Computed values

1. Pd3FeAg2 (P4/mmm): r2SCAN volume 15.4 Å³ per atom